Formula; System; Method; Remark; Result
a-In–Ga–Zn–O with cation ratio In:Ga:Zn = 1:1:2; "Ga atom (bonded to 4 O; 2.30 Å from the defect) at an O vacancy with one H 3.7 Å away (charge -1; as H on metal; the missing O was bonded to 2 Ga and 1 Zn; the metals nearest to the vacant site are Zn at 1.4 Å, In at 1.9 Å, Zn at 2.3 Å, Ga at 3.0 Å and Zn at 3.3 Å)"; LAK on r2SCAN geometries; "such values missed their lab check; a learned potential made the glass; metals trap two of the electrons, and in HSE06 such forms are almost never as stable as charge +1"; gallium-71 quadrupolar coupling C_Q 22.0 MHz
Ga-Zn-O in the amorphous phase (Ga:Zn at. ratio 2:1); "Ga atom (bonded to 4 O; 3.70 Å from the defect) at an O vacancy holding one H (charge +1; as H on metal; the missing O was bonded to 2 Ga and 2 Zn; nearest metals Ga at 2.2 Å, Zn at 2.4 Å, Ga at 2.4 Å, Zn at 2.6 Å and Ga at 3.5 Å)"; r2SCAN; "such values missed their lab check; a learned potential made the glass; the sign means little, as η is near 1"; "gallium-71 quadrupolar coupling C_Q 13.4 MHz; η_Q 0.93"
amorphous Ga2O3; "Ga atom (bonded to 4 O; 3.27 Å from the defect) at an O vacancy holding one H (charge -1; as H on metal; the missing O was bonded to 3 Ga; nearest metals Ga at 1.7 Å, Ga at 1.9 Å, Ga at 2.1 Å, Ga at 3.1 Å and Ga at 3.3 Å)"; HSE06 on r2SCAN geometries; "such values missed their lab check; a learned potential made the glass; metals trap two of the electrons; includes a lasting rearrangement of the glass; the sign means little, as η is near 1"; gallium-71 quadrupolar coupling C_Q 17.0 MHz
amorphous In-Ga-Zn oxide (In:Ga:Zn = 2:1:3); "Ga atom (bonded to 5 O; 2.84 Å from the defect) at an O vacancy holding one H (charge -1; as H on metal; the missing O was bonded to 1 In and 2 Zn; nearest metals Zn at 1.2 Å, In at 1.8 Å, Zn at 2.0 Å, Zn at 3.2 Å and Zn at 3.3 Å)"; r2SCAN; "such values missed their lab check; a learned potential made the glass; it may ionize in a larger cell; metals trap two of the electrons, and in HSE06 such forms are almost never as stable as charge +1"; "gallium-71 quadrupolar coupling C_Q 12.7 MHz; η_Q 0.61"
In-Ga-O in the amorphous phase (In:Ga at. ratio 1:2); Ga atom (bonded to 4 O at 1.82 to 1.92 Å) (the lower in coupling of 2 such), non-defective cell, melt-quench realization 6; r2SCAN with semicore states; "such values missed their lab check; a learned potential made the glass"; gallium-71 quadrupolar coupling C_Q 11.4 MHz
a-In–Ga–Zn–O with cation ratio In:Ga:Zn = 2:1:2; "Ga atom (bonded to 4 O; 2.69 Å from the defect) at interstitial H (charge +1; as a hydroxyl; nearest metals In at 2.6 Å, Zn at 2.7 Å, In at 2.7 Å, Ga at 2.7 Å and In at 3.0 Å)"; LAK on r2SCAN geometries; "such values missed their lab check; a learned potential made the glass"; gallium-71 quadrupolar coupling C_Q 19.1 MHz
amorphous In-Ga oxide (In:Ga = 3:1); "Ga atom (bonded to 4 O; 3.59 Å from the defect) at an O vacancy (charge 0; the missing O was bonded to 2 In and 1 Ga; nearest metals In at 1.9 Å, In at 2.1 Å, Ga at 2.1 Å, In at 3.4 Å and In at 3.5 Å)"; r2SCAN; "such values missed their lab check; a learned potential made the glass; it may ionize in a larger cell; the sign means little, as η is near 1"; "gallium-71 quadrupolar coupling C_Q 16.8 MHz; η_Q 0.91"
a-In–Ga–Zn–O with cation ratio In:Ga:Zn = 1:3:6; Ga atom (bonded to 4 O at 1.82 to 1.88 Å), non-defective cell, melt-quench realization 7; r2SCAN with semicore states; "such values missed their lab check; a learned potential made the glass"; gallium-71 quadrupolar coupling C_Q -15.8 MHz
In-Ga-O in the amorphous phase (In:Ga at. ratio 1:5); "Ga atom (neighbours O at 1.84, 1.85, 1.86 and 1.88 Å; nearest metal Ga at 3.16 Å; 2.27 Å from the defect) at an O vacancy (charge +2; the missing O was bonded to 1 In and 2 Ga; nearest metals Ga at 1.9 Å, In at 2.2 Å, Ga at 2.3 Å, Ga at 3.2 Å and Ga at 3.3 Å)"; HSE06 on r2SCAN geometries; "such values missed their lab check; a learned potential made the glass"; "gallium-71 quadrupolar coupling C_Q 20.9 MHz; η_Q 0.47"
a-In–Ga–Zn–O with cation ratio In:Ga:Zn = 1:3:2; "Ga atom (bonded to 4 O; 3.20 Å from the defect) at an O vacancy with one H 3.9 Å away (charge -1; as H on metal; the missing O was bonded to 1 Ga and 3 Zn; the metals nearest to the vacant site are Ga at 1.6 Å, Zn at 1.6 Å, Ga at 2.0 Å, Ga at 3.2 Å and Ga at 3.3 Å)"; LAK on r2SCAN geometries; "such values missed their lab check; a learned potential made the glass; it may ionize in a larger cell; metals trap two of the electrons, and in HSE06 such forms are almost never as stable as charge +1"; gallium-71 quadrupolar coupling C_Q 13.0 MHz
InGaZnO₄ in the amorphous state; "Ga atom (with a share of the trapped electrons; neighbours O at 1.85, 1.93 and 1.94 Å; nearest metal Zn at 2.40 Å; 1.7 Å from the defect) at an O vacancy holding one H (charge -1; as H on metal; the missing O was bonded to 1 In, 1 Ga and 1 Zn; nearest metals Ga at 1.7 Å, Zn at 1.7 Å, In at 2.4 Å, Ga at 2.6 Å and In at 2.9 Å)"; r2SCAN; "such values missed their lab check; a learned potential made the glass; it may ionize in a larger cell; metals trap two of the electrons, and in HSE06 such forms are almost never as stable as charge +1"; "gallium-71 quadrupolar coupling C_Q -19.4 MHz; η_Q 0.88"
Ga-Zn-O in the amorphous phase (Ga:Zn at. ratio 1:2); Ga atom (bonded to 4 O at 1.82 to 1.89 Å), non-defective cell, melt-quench realization 4; LAK on r2SCAN geometries; "such values missed their lab check; a learned potential made the glass; the sign means little, as η is near 1"; gallium-71 quadrupolar coupling C_Q 12.8 MHz
amorphous In-Ga oxide (In:Ga = 1:1); "Ga atom (bonded to 4 O; 2.71 Å from the defect) at an O vacancy holding one H (charge -1; as H on metal; the missing O was bonded to 3 In and 1 Ga; nearest metals In at 1.6 Å, Ga at 1.7 Å, In at 2.4 Å, In at 2.4 Å and Ga at 3.6 Å)"; r2SCAN; "such values missed their lab check; a learned potential made the glass; metals trap two of the electrons, and in HSE06 such forms are almost never as stable as charge +1"; "gallium-71 quadrupolar coupling C_Q 16.4 MHz; η_Q 0.58"
In-Ga-O in the amorphous phase (In:Ga at. ratio 2:1); "Ga atom (bonded to 5 O; 3.84 Å from the defect) at an O vacancy (charge +2; the missing O was bonded to 3 In and 1 Ga; nearest metals Ga at 1.8 Å, In at 2.1 Å, In at 2.1 Å, In at 2.6 Å and Ga at 3.8 Å)"; r2SCAN; "such values missed their lab check; a learned potential made the glass; includes a lasting rearrangement of the glass"; "gallium-71 quadrupolar coupling C_Q 13.8 MHz; η_Q 0.67"
a-In–Ga–Zn–O with cation ratio In:Ga:Zn = 3:1:1; Ga atom (bonded to 4 O at 1.82 to 1.88 Å), non-defective cell, melt-quench realization 6; LAK on r2SCAN geometries; "such values missed their lab check; a learned potential made the glass"; gallium-71 quadrupolar coupling C_Q -10.9 MHz
a-In–Ga–Zn–O with cation ratio In:Ga:Zn = 1:4:1; "Ga atom (bonded to 5 O; 2.59 Å from the defect) at an O vacancy holding two H (charge +2; as one H on metal and a hydroxyl; the missing O was bonded to 3 Ga and 1 Zn; nearest metals Ga at 1.8 Å, Ga at 2.0 Å, Ga at 2.4 Å, Zn at 2.7 Å and Ga at 3.5 Å)"; LAK on r2SCAN geometries; "such values missed their lab check; a learned potential made the glass; the sign means little, as η is near 1"; gallium-71 quadrupolar coupling C_Q -13.9 MHz